{"formula": "Er2Pt9Ga3", "sg": "C2/c", "case": "(021) surface", "xc": "r²SCAN", "surface energy [J/m2]": 1.7}